## amorphous oxide of In and Zn in the atomic ratio 1:1, O atom (bonded to 1 In and 3 Zn; 3.87 Å from the defect) at an O vacancy with one H 2.0 Å away (charge -1; as H on metal; the missing O was bonded to 3 In and 1 Zn; the metals nearest to the vacant site are Zn at 1.5 Å, In at 2.0 Å, In at 2.3 Å, In at 2.8 Å and In at 3.0 Å)
HSE06 on r2SCAN geometries results
remark: such values missed their lab check; a learned potential made the glass; it may ionize in a larger cell; metals trap two of the electrons, and in HSE06 such forms are almost never as stable as charge +1
quadrupole coupling C_Q of ¹⁷O: -2.62 MHz

## amorphous InGaZnO_x (In/Ga/Zn molar ratio 2/1/1), O atom (bonded to 3 In and 1 Ga; 3.44 Å from the defect) at an O vacancy with one H 2.6 Å away (charge -1; as H on metal; the missing O was bonded to 1 In, 1 Ga and 2 Zn; the metals nearest to the vacant site are Ga at 1.6 Å, In at 1.7 Å, Zn at 2.2 Å, Zn at 2.3 Å and Zn at 3.6 Å)
LAK on r2SCAN geometries results
remark: such values missed their lab check; a learned potential made the glass; metals trap two of the electrons, and in HSE06 such forms are almost never as stable as charge +1
quadrupole coupling C_Q of ¹⁷O: -2.49 MHz

## 4H-SiC (P63mc), vacancy of Si next to interstitial H, on the hexagonal site of Si, net spin 2 μB at charge -1 and 1 μB at charge -2, in a metastable form at charge -2
HISS results
remark: the spin is unsure; such values missed their lab check
vertical emission energy if radiative (electron capture at charge -1): 0.61 eV
vertical photoionization energy (electron release from charge -2): 1.47 eV
vertical emission energy if radiative (hole capture at charge -2): 2.21 eV
vertical photoionization energy (hole release from charge -1): 3.07 eV

## zinc-blende GaAs (F-43m), W on Ga's site, in its lowest form at each charge
HSE06 results
remark: the spin is unsure
transition level above the valence band top at a hydrostatic volume change of -1.5% (+1/0): 0.915 eV
transition level above the valence band top at a hydrostatic volume change of +1.5% (+1/0): 0.942 eV
transition level above the valence band top at -2% biaxial strain in the (001) plane in the most favourable orientation (+1/0): 0.797 eV
transition level above the valence band top at +2% biaxial strain in the (001) plane in the most favourable orientation (+1/0): 0.788 eV
transition level above the valence band top at -1% strain under uniaxial stress along [110] in the most favourable orientation (+1/0): 0.857 eV
transition level above the valence band top at +1% strain under uniaxial stress along [110] in the most favourable orientation (+1/0): 0.896 eV

## amorphous oxide of Ga and Zn in the atomic ratio 5:1, Ga atom (neighbours O at 1.88, 1.92, 1.93 and 1.98 Å; H at 1.66 Å; nearest metal Ga at 2.80 Å; 1.66 Å from the defect) at interstitial H (charge -1; as H on metal; nearest metals Ga at 1.7 Å, Ga at 1.9 Å, Ga at 2.7 Å, Ga at 3.3 Å and Ga at 3.4 Å)
LAK ΔSCF on r2SCAN geometries results
remark: not checked against measurements; a learned potential made the glass; usually not the lowest form at this charge; without the cell's charged background, about 0.2 eV higher per unit of positive charge
core-level Ga 2p binding-energy shift (relative to its element's mean in the defect-free film): -0.25 eV

## one Re atom on free-standing monolayer 1H-WSe2 with O in place of one Se of the upper face
r2SCAN+rVV10 results
remark: not checked against measurements; leaving the opening costs more; a lower state that displaces an atom of the sheet isn't counted
barrier to pass through the sheet from its deepest site: 1.37 eV

## gaseous RuMe(CO), name: carbonyl(methyl)ruthenium
B2GP-PLYP-D3(BJ)//ωB97X-D3(BJ) results
remark: not checked against measurements; this method's vertical and adiabatic electronic energies are in an impossible order, so at least one is poor
vertical electron affinity: 1.29 eV

## HfO₂, Hf recoil, monoclinic baddeleyite, a < b < c, β = 99°, 7-fold coordinated by O, 192-atom cell at 0 K, recoil about 3° off [010] and 38° from the nearest bond direction, path passing 1.3 Å from the O atom 1.6 Å ahead, single trajectory at 42.8 eV recoil energy
r2SCAN molecular dynamics results
distance of the struck atom from its site (at 9.58 fs): 0.64 Å
distance of the struck atom from its site (at 12.96 fs): 0.85 Å
distance of the struck atom from its site (at 18.29 fs): 1.16 Å
distance of the struck atom from its site (at 28.03 fs): 1.69 Å
distance of the struck atom from its site (at 40.68 fs): 2.34 Å
distance of the struck atom from its site (at 62.06 fs): 3.17 Å

## ZrSiO4 (I41/amd), Y on Zr's site next to Y on Zr's site, charge -1, spin 1/2, about Cs symmetry, nucleus: O with 1 Si at 1.60 Å and 2 Zr at 2.15 to 2.30 Å, 2.65 Å from the atom with the most spin, mean of 2 alike
HSE06 results
isotropic ¹⁷O hyperfine coupling a: -2.79 MHz
axial ¹⁷O hyperfine coupling b (A∥ = a + 2b): -8.69 MHz
net spin on the atom (in its Voronoi cell): 0.047 electrons
net s spin on the atom (in its PAW sphere): 0.001 electrons
net p spin on the atom (in its PAW sphere): 0.043 electrons

## clean InP(110), reaction Te (adatom) + P (top layer) → Te (top layer) + P (adatom) (incorporation of an adatom), 1.47 nm² cell
r2SCAN+rVV10 results
Bader charge of the Te atom (as an adatom): -0.26 e
Bader charge of the Te atom (in the top layer): -0.60 e

## monoclinic ZrO₂, Ba_Zr, spin-polarized, total moment 2 μB at charge state +2 and 1 μB at charge state +1
HISS + one-dimensional multiphonon theory with HSE06 coupling results
remark: the same atoms are lower as another defect; the host also self-traps holes; from an extrapolated curve; such values missed their lab check badly, and real capture can be far faster
direct multiphonon capture cross-section at 300 K (hole capture at charge +1): 1e-16 cm²

## Ir (No. 225), freestanding 5.12 nm thick membrane with (111) surface orientation, made, conduction along [1-21] at 300 K, 23 atomic planes thick
RPBE on rescaled r2SCAN geometries results
remark: not checked against measurements
ballistic conductance per width (Fermi level shifted by -0.2 eV): 111 G₀/nm
ballistic conductance per width (Fermi level shifted by -0.1 eV): 110 G₀/nm
ballistic conductance per width (Fermi level shifted by +0.1 eV): 108 G₀/nm
ballistic conductance per width (Fermi level shifted by +0.2 eV): 109 G₀/nm